Compound & Symmetry & Method & Highest spin magnetic moment among all atomic sites [Bohr magnetons] \\
\hline
In2MnSnTe4 & I-42m & HSE03 & 4.398 \\